* Pr2O2S in P-3m1, (11-20) face, 3.9 Å thick layer: HISS magnetic moment 0.80 μB/atom
* ordered VSnS2.5Se1.5 in Cm: rVV10 magnetic moment 0.06 μB/atom
* magnesium chromium oxide (Mg2Cr2O7) in C2/m, (110) face, 4.9 Å thick layer: LDA+U+SOC magnetic moment 0.18 μB/atom
* calcium ruthenium oxide (CaRuO3), film with its surfaces parallel to the (001) planes, ~8 Å thick: LDA magnetic moment 0.21 μB/atom
* Ti2Co in I4/mmm, (101) surface, 11.3 Å film: PBEsol magnetic moment 0.00 μB/atom
* Mn-Co-Ga compound MnCo3Ga4 in P4/mmm: PBEsol+SOC magnetic moment 0.31 μB/atom
* lithium praseodymium antimonide (Li3PrSb2) in P-3m1, (10-10) face, 3.9 Å thick layer: MGGAC magnetic moment 0.34 μB/atom
* V-Pd-Au compound VPdAu in I4mm, (110) face, 13.6 Å thick layer: r2SCAN+D3(BJ) magnetic moment 0.76 μB/atom
* rubidium manganese vanadium bromide (RbMnVBr6) in P312, (11-20) face, 13.3 Å thick layer: r2SCAN magnetic moment 0.78 μB/atom
* cesium ruthenium oxide (Cs4RuO4) in I4/m, (100) face, 4.3 Å thick layer: r2SCAN+D3(BJ) (remark: not the ground state) magnetic moment 0.22 μB/atom
* Sc-Ti-Fe-Bi compound Sc3Ti3FeBi2 in P-62m: PBEsol magnetic moment 0.24 μB/atom
* lithium uranium nitride (Li2UN2) in P-3m1: r2SCAN magnetic moment 0.40 μB/atom
* Mn3Fe4 in R3m, (11-20) surface, 4.9 Å film: PBEsol (remark: not the ground state; doubtful) magnetic moment 1.39 μB/atom
* Hf-Ti-Nb-Mn compound HfTiNbMn3 in I4/mmm: AM05 magnetic moment 0.22 μB/atom
* titanium vanadium oxide (TiVO4) in P2_12_12_1: HSE12s magnetic moment 0.17 μB/atom
* Ca-Gd-Li-Pb compound CaGdLi2Pb2 in C2/m: PBEsol magnetic moment 1.16 μB/atom
* RaMnSbF in P4/nmm: r2SCAN (remark: not the ground state) magnetic moment 1.22 μB/atom
* Mn-Pt-Al compound Mn2PtAl3 in P4/mmm: BEEF-vdW magnetic moment 0.49 μB/atom
* titanium manganese cobalt germanide (TiMnCoGe) in F-43m, (110) face, 4.1 Å thick layer: PBEsol magnetic moment 0.43 μB/atom
* GdFeC2 in Amm2: HSE06 magnetic moment 2.27 μB/atom
* Mn-Fe-Ni-Co compound Mn10FeNiCo8 in I4/mmm: r2SCAN (remark: doubtful) magnetic moment 2.02 μB/atom
* potassium osmium bromide (K2OsBr6) in C2/m, (001) face, 17.8 Å thick layer: HSE12 magnetic moment 0.22 μB/atom
* ordered Hf0.5Ti0.5Zr2Ga2 in P4/m: BLYP magnetic moment 0.00 μB/atom
* cesium vanadium iodide (CsVI3) in P6_3/mmc: mBEEF (remark: not the ground state) magnetic moment 0.60 μB/atom
* LaNiO3 in R-3c, (11-20) surface, 8.1 Å film: HSE06 magnetic moment 0.20 μB/atom
* Eu-Hg compound EuHg3, film with its surfaces parallel to the (0001) planes, ~8 Å thick: PBEsol+SOC (remark: not the ground state) magnetic moment 1.82 μB/atom
* titanium iron nitride (Ti5FeN6) in C2/m, (010) face, 13.4 Å thick layer: HSE06 (remark: not the ground state) magnetic moment 0.32 μB/atom
* rubidium chromium hydride (Rb3CrH6) in Fm-3m: HSE06 magnetic moment 0.30 μB/atom
* IrCo4Ni2 in R3m, (11-20) surface, 6.3 Å film: r2SCAN magnetic moment 1.40 μB/atom
* MgMnZn6 in Amm2, (010) surface, 12.4 Å film: AM05 magnetic moment 0.32 μB/atom
* CuS2C2O6F6 in P-1, 2D sheet, layer count 1: r2SCAN+D4 magnetic moment 0.06 μB/atom
* palladium cobalt copper oxide (Pd2CoCuO4) in P2/m: AM05 (remark: doubtful: the smearing may have much effect on the result) magnetic moment 0.00 μB/atom